When the (110) surface of MgVO3 [Cmcm] (14.0 Å film) is calculated with HSE06 hybrid DFT, the net magnetic moment is 0.20 μB/atom.
We ran HSE06 hybrid DFT on a (110)-oriented slab of TiMnIrZn (~8 Å thick, outermost Ti replaced by Ta) and found that its net magnetic moment is 0.87 μB/atom.
When Ni6AgCu [No. 2] is calculated with HISS, the net magnetic moment is 0.64 μB/atom.
When the (11-20) MnPbTeO6 surface [No. 149] (thickness t = 10.2 Å) is calculated with WC (remark: not the ground state), the net magnetic moment is 0.33 μB/atom.
We ran DFT-LDA on Ru2CoAl2 [I4/mmm] and found that its net magnetic moment is 0.48 μB/atom.
We ran r2SCAN meta-GGA on a (10-10)-oriented slab of Ag2CrO2 (slab thickness of about 10 Å) and found that its net magnetic moment is 0.55 μB/atom.
We ran HSEsol on the (110) surface of Sc2ZrCo3 [P4/mmm] (8.8 Å film) and found that its net magnetic moment is 0.29 μB/atom.
When the (0001) FeCuO3 surface [No. 148] (thickness t = 13.6 Å) is calculated with r2SCAN meta-GGA (remark: not the ground state), the net magnetic moment is 0.60 μB/atom.
When B2 zirconium cobalt is calculated with r2SCAN meta-GGA (remark: not the ground state), the net magnetic moment is 0.50 μB/atom.
We ran rVV10 on FeTa2S6 [C2/m] and found that its net magnetic moment is 0.22 μB/atom.
When the (11-20) Fe5Si surface [No. 164] (thickness t = 3.9 Å) is calculated with PBEsol+SOC, the net magnetic moment is 1.88 μB/atom.
When BaSr2RhO5 [No. 71] is calculated with HSE06 hybrid DFT, the net magnetic moment is 0.11 μB/atom.